DFT results

At the DFT-r2SCAN level, AcPrO2Te (space group Cmcm) shows a lattice contribution to the thermal conductivity at 300 K, maximized over direction (Boltzmann equation, r2SCAN functional) of 7.65 W/(m K), a Λ at κ_cum/κ_L = 0.5 (r2SCAN phonon BTE, 300 K) of 32.9 nm, a κ_L (avg., isotopically pure, 300 K, r2SCAN-BTE) of 6.02 W/(m K) and a τ_4ph⁻¹/τ_tot⁻¹ for heat-carrying modes (r2SCAN-BTE, T = 300 K) of 10 %.
At the DFT-r2SCAN level, In2Au2La (space group P4/nmm) shows a maximum phonon frequency ω_max at the Gamma point (no NAC) of 181 cm⁻¹ and a wavenumber of the softest optical phonon of -28 cm⁻¹.
At the an independent-particle absorption spectrum (r²SCAN, shifted to HSE06's gap) level, CaSbI2 (space group P-3m1) shows a photon energy at α = 1 × 10⁴ cm⁻¹ of 1.92 eV, an independent-particle electronic dielectric constant of 5.94 and a calculated optical absorption edge minus bandgap of 0.68 eV.
Experiment gives CuCl (cubic (Td), F-43m) an electron mass of 0.4 m_e (single crystal). According to r²SCAN+rVV10, CuCl (space group Fm-3m) has an effective mass of electrons of 0.28 m₀.
At the DFT (LDA) level, Na2Hf2CBi2 (space group I4/mmm) shows a mean atomic volume of 22.5 Å^3/atom.
At the DFT-PBEsol level, CaF2-type Ga2Pt (wavelength: 633, thickness: 10) shows a b* value of 30, a C*_ab of 31, a total solar absorptance of a smooth, flat surface of 24 %, a T_vis (daylight, 10 nm thick film) of 50 %, a spectral bandwidth of optical hyperbolicity of 0.00 eV and a polarization-dependent reflectance difference (633 nm) of 0 points.
At the r²SCAN+U level, FeNiCa2O6 (space group R-3) shows a crystallographic density D_x of 4.63 g cm⁻³, an E_compound − E_competing phases of 45 meV atom⁻¹ and a DOS at the Fermi level of 0.16 per eV per atom.
At the DFT-PBEsol level, PdSr2SiC6 (space group P-6m2) (wavelength: 633, thickness: 10) shows a smallest eigenvalue of the plasma frequency tensor of 1.00 eV, a second-largest principal plasma energy ħω_p as a fraction of the largest of 1, a R(633 nm) of 64 %, a LSPR quality factor −ε′/ε″ (λ = 633 nm) of 0.99, a CIE L* of 78 and a color coordinate a* of 2.